We ran r²SCAN on hexagonal DyO₃H₃ and found that its Dy-projected ⟨ωph⟩ is 134 cm^-1, its O-projected ⟨ωph⟩ is 401 cm^-1 and its H-projected ⟨ωph⟩ is 1614 cm^-1.
We ran r²SCAN on monoclinic Li₂B₆O₉F₂ (space group Cc) and found that its Li-projected ⟨ωph⟩ is 332 cm^-1, its B-projected ⟨ωph⟩ is 917 cm^-1, its O-projected ⟨ωph⟩ is 583 cm^-1 and its F-projected ⟨ωph⟩ is 353 cm^-1.